Calculated properties

T′-lanthanum cuprate, lithium atom occupying a copper lattice site (Li_Cu), site fraction 1/5
functional: PBEsol
remark: doubtful: the average over energy may be far from the value at the Fermi level itself, and can even change the other way
near-Fermi-level density of states (DOS, window half-width ≈ 0.4 eV): 0.427 states/eV per atom

CuIn2AsTe2 (space group I-4m2, No. 119), neutral tellurium on the arsenic site (Te_As), 30-atom cell, μ_i = μ_i(pure element)
functional: r2SCAN
formation energy: 0.58 eV

epsilon1-copper germanide(100) slab (space group Pmmn, No. 59), 6.2 Å thin film
functional: r2SCAN
mean nearest-neighbour (NN) spacing: 2.568 Å
film thickness measured between the outermost atomic centers: 4.470 Å
min. internuclear distance: 2.528 Å

ordered In0.5Al0.5As0.25Sb0.75 (space group P3m1, No. 156), neutral missing aluminum atom (v_Al) (next to 1 As and 3 Sb), 32-atom simulation cell
functional: PBEsol0
computed E_gap (HOMO-LUMO): 0.000 eV

CaBi(110) slab (space group P4/mmm, No. 123), 5.2 Å thin film
functional: r2SCAN
WF: 3.85 eV

YPdAs (space group P31m, No. 157), neutral missing yttrium atom (v_Y), 27-atom cell, μ_i = μ_i(pure element)
functional: PBEsol
formation energy: 3.88 eV

Ca5In2 (space group C2/c, No. 15), neutral missing indium atom (v_In), 28-atom simulation cell
functional: HISS
near-Fermi-level density of states (DOS, window half-width ≈ 0.4 eV): 0.410 states/eV per atom

Ru2PdNiSi4 (space group Pm, No. 6)
functional: PBEsol
computed band gap E_g: 0.00 eV

RbMgCrBr6, film with its surfaces parallel to the (11-20) planes, roughly 10 Å in thickness, outermost Br sites occupied by I
functional: sX-LDA
magnetic moment: 0.33 μB per atom

Cr2TaNbC4 (space group R-3m), Hf substituting for Nb, 1 in 4
functional: PBEsol+DMFT
largest local d moment surviving at long times in the paramagnet: 1.064 μ_B
maximum instantaneous local moment of a d shell: 2.113 μ_B

MgPb5SSe5 (space group P2/m, No. 10), phosphorus atom occupying a selenium lattice site (P_Se) (next to 6 Pb), site fraction 1/10
functional: r2SCAN
lattice constant a: 7.361 Å
b: 4.223 Å
lattice parameter c: 10.44 Å
average bond length at the dopant site (6 nearest neighbors): 2.923 Å
ΔV_atom/V_atom: -1.893 %

zirconia (space group Pca21, No. 29), indium atom occupying a zirconium lattice site (In_Zr), site fraction 1/8
functional: r2SCAN
lattice constant a: 5.271 Å
b: 5.105 Å
lattice parameter c: 5.136 Å
average bond length at the dopant site (7 nearest neighbors): 2.235 Å
ΔV_atom/V_atom: 1.085 %